Computed values

Task: estimate the N12 result for LiScSn2O6 (space group R3) (-1.2% uniaxial strain along [0001]).
Answer: average volume per atom 11 Å3/atom